Computed values

bcc W Σ13(510)[001] symmetric tilt GB with B solute, interstitial solute, 3.91×10¹⁴ atoms/cm² | r²SCAN | minimum B-W distance 2.36 angstrom | QTAIM (Bader) atomic charge of the B solute -1.13 e | grain boundary expansion relative to the clean boundary, measured along the boundary normal 0.09 angstrom